Calculated properties

According to DFT-r2SCAN, tetragonal Rb2HgF4 in No. 139 has a density of 5.15 g/cc, an energy relative to competing phases of 6 meV/atom and a cohesion energy of 3.16 eV per atom.
At the DFT-r2SCAN level, cubic IrZn in No. 221 shows a density of 15.81 g/cc, an energy relative to competing phases of 70 meV/atom, a cohesion energy of 4.47 eV per atom and a N(EF) of 0.79 per eV per atom.
According to DFT-r2SCAN, Sc4B3C in R-3m has a density of 3.39 g/cc, an energy relative to competing phases of 30 meV/atom, a cohesion energy of 5.98 eV per atom and a N(EF) of 0.55 per eV per atom.
According to r2SCAN+D4, orthorhombic GeF2 in No. 19 has a density of 3.92 g/cc and an energy relative to competing phases of 11 meV/atom. In the lab, it shows a density of 3.64 g/cm³ (orthorhombic, 298 K).
According to DFT-r2SCAN, cubic Y2TcH6 in No. 225 (spin-restricted) has a density of 5.19 g/cc, a cohesion energy of 3.78 eV per atom and a N(EF) of 0.523 per eV per atom.
According to r2SCAN+rVV10, elpasolite K2NaScF6 has a density of 2.93 g/cc, an energy relative to competing phases of -27 meV/atom and a cohesion energy of 4.86 eV per atom.
According to DFT-r2SCAN, rhombohedral MgNiF6 in No. 148 has a density of 3.73 g/cc, an energy relative to competing phases of -83 meV/atom and a cohesion energy of 3.96 eV per atom.
At the DFT-r2SCAN level, Ra8HfSn3O16 in I4/mmm (no spin) shows a density of 8.82 g/cc and a cohesion energy of 5.32 eV per atom.
At the DFT-r2SCAN level, Cs2YAcS4 in R-3m shows a density of 4.57 g/cc, an energy relative to competing phases of 36 meV/atom and a cohesion energy of 4.73 eV per atom.
According to DFT-r2SCAN, tetragonal Li2Mg2HgCd5 in No. 99 has a density of 6.95 g/cc, a cohesion energy of 1.41 eV per atom and a N(EF) of 0.299 per eV per atom.
At the r2SCAN+rVV10 level, trigonal PbReO4I in No. 156 shows a density of 7.23 g/cc, an energy relative to competing phases of 11 meV/atom and a cohesion energy of 4.95 eV per atom.
At the DFT-r2SCAN level, Y2Rh3PdPb2 in P-4m2 shows a density of 10.96 g/cc, a cohesion energy of 4.90 eV per atom and a N(EF) of 0.603 per eV per atom.